With DFT-r2SCAN, we obtain for CuNiS$_{2}$ in Pmn2$_{1}$, orthorhombic a reflectivity at 450 nm of 47 %, a reflectivity at 550 nm of 55 %, a reflectivity at 633 nm of 61 % and a reflectivity at 650 nm of 60 %.